{"compound": "Rb2CaPu3O12", "space_group": "C2, No. 5", "method": "r2SCAN meta-GGA", "ΔEf [eV per atom]": -2.5}
{"compound": "La2Pd3Cu", "space_group": "Pmm2, No. 25", "method": "r2SCAN meta-GGA", "ΔEf [eV per atom]": -0.7}
{"compound": "In7Sn2", "space_group": "P-31m, No. 162", "method": "r2SCAN meta-GGA", "ΔEf [eV per atom]": 0.1}
{"compound": "Sc2NiAu3", "space_group": "P4mm, No. 99", "method": "r2SCAN meta-GGA", "ΔEf [eV per atom]": -0.7}
{"compound": "Na3PaF7", "space_group": "Cm, No. 8", "method": "r2SCAN meta-GGA", "ΔEf [eV per atom]": -3.5}
{"compound": "CaSiO3", "space_group": "C2/c, No. 15", "method": "r2SCAN meta-GGA", "ΔEf [eV per atom]": -3.2, "experimental value": "CaSiO3 (phase not stated): formation enthalpy = -378.6 kcal/mol (298 K)"}
{"compound": "C6H10Cu4I4N8S2", "space_group": "P-1", "method": "r2SCAN+rVV10", "ΔEf [eV per atom]": 0.0}
{"compound": "Cs2LaYSe4", "space_group": "P-3m1, No. 164", "method": "r2SCAN+rVV10", "ΔEf [eV per atom]": -2.1}
{"compound": "Ca2SeI2", "space_group": "R-3m, No. 166", "method": "r2SCAN+rVV10", "ΔEf [eV per atom]": -2.0}
{"compound": "Ca6Sn2ON", "space_group": "Fm-3m, No. 225", "method": "r2SCAN meta-GGA", "ΔEf [eV per atom]": -1.4}
{"compound": "Y7Pt2Bi2", "space_group": "Imm2, No. 44", "method": "r2SCAN meta-GGA", "ΔEf [eV per atom]": -0.9}
{"compound": "La8Sc2In", "space_group": "C2/m", "method": "r2SCAN meta-GGA", "ΔEf [eV per atom]": -0.1}
{"compound": "CeAg3Br8", "space_group": "R-3m", "method": "r2SCAN+rVV10", "ΔEf [eV per atom]": -0.9}
{"compound": "Fe3Rh4Zn", "space_group": "Pmmm, No. 47", "method": "r2SCAN meta-GGA", "ΔEf [eV per atom]": -0.3}
{"compound": "V4FeNi15", "space_group": "P4/mmm", "method": "r2SCAN meta-GGA", "ΔEf [eV per atom]": -0.1}
{"compound": "Y8CP3Se4", "space_group": "R-3m, No. 166", "method": "r2SCAN meta-GGA", "ΔEf [eV per atom]": -1.9}
{"compound": "Y6AgTe5", "space_group": "C2/m", "method": "r2SCAN+rVV10", "ΔEf [eV per atom]": -1.4}
{"compound": "La3Ga", "space_group": "P63/mmc, No. 194", "method": "r2SCAN meta-GGA", "ΔEf [eV per atom]": -0.3}
{"compound": "Li2V(CO3)(PO4)", "space_group": "P21, No. 4", "method": "r2SCAN+U", "ΔEf [eV per atom]": -2.3}
{"compound": "BaCa2CuF8", "space_group": "P-1, No. 2", "method": "r2SCAN+U", "ΔEf [eV per atom]": -3.6}
{"compound": "Sc2RuPt", "space_group": "P4/mmm, No. 123", "method": "r2SCAN meta-GGA", "ΔEf [eV per atom]": -1.0}
{"compound": "Sr3Ca4Bi4", "space_group": "Immm, No. 71", "method": "r2SCAN+rVV10", "ΔEf [eV per atom]": -0.9}
{"compound": "C12H16AgBF4N4O2", "space_group": "P-4, No. 81", "method": "r2SCAN+rVV10", "ΔEf [eV per atom]": -0.5}
{"compound": "TlUTeO6", "space_group": "Imma, No. 74", "method": "r2SCAN meta-GGA", "ΔEf [eV per atom]": -2.0}